Simulation summary

The (Al_Ge–F_i) defect complex in Ge (at the measured lattice, charge 0, C1 but nearly Cs symmetry) was studied in PBEsol (remark: the cell may be too small), where its bond length Al-F (at the defect, 64-site cell, one k-point) equals 1.768 Å.